- Ag26W7O34 in C2: HSE06 hybrid DFT formation enthalpy -0.92 eV/atom
- Hf3MoAs6 in Pm: r2SCAN+rVV10 formation enthalpy -0.73 eV/atom
- orthorhombic chromium germanide (Cr5Ge) in Immm, no. 71: r2SCAN meta-GGA formation enthalpy 0.02 eV/atom
- Zn5Fe5GaGeS16 in P1: r2SCAN meta-GGA formation enthalpy -0.57 eV/atom
- Fe2WO6 in R3m: r2SCAN+U formation enthalpy -1.78 eV/atom
- NbO2 in Immm: r2SCANh formation enthalpy -2.77 eV/atom; vs experiment: NbO2 (I41/a): formation enthalpy = -796.2 kJ/mol (298 K)
- triclinic Nb3Cr2In intermetallic in P-1, no. 2: r2SCAN meta-GGA formation enthalpy 0.02 eV/atom
- orthorhombic radium rhodium copper hydride (RaRhCuH6) in Pmmn, no. 59: r2SCAN meta-GGA formation enthalpy -0.34 eV/atom
- tetragonal palladium arsenide (Pd5As3) in P4/ncc, no. 130: r2SCAN+rVV10 formation enthalpy -0.26 eV/atom
- SrCoSi in P4/nmm: DFT (PBEsol) formation enthalpy -0.52 eV/atom
- Ti4MoNi3 in Pmm2: r2SCAN meta-GGA formation enthalpy -0.17 eV/atom
- VFe2Ir in P4/mmm: r2SCAN meta-GGA formation enthalpy -0.23 eV/atom
- monoclinic palladium indium fluoride (PdInF5) in C2/c, no. 15: r2SCAN meta-GGA formation enthalpy -2.12 eV/atom
- tetragonal Fe2GeO5 in I4_1/amd, no. 141: r2SCAN+U formation enthalpy -1.71 eV/atom
- LaTaCuSi in Amm2: r2SCAN meta-GGA formation enthalpy -0.38 eV/atom
- monoclinic tin ruthenium selenide (Sn2RuSe6) in C2/m, no. 12: r2SCAN+rVV10 formation enthalpy -0.23 eV/atom